Simulation summary

| formula | space group | system | theory | longest Pb–neighbour distance in the first coordination sphere [Å] | average lateral strain [%] |
|---|---|---|---|---|---|
| Pb4H6Cl10Si4 | P-1 | -1.2% uniaxial strain along [100] | r²SCAN+D3(BJ) | 1.777 | 0.136 |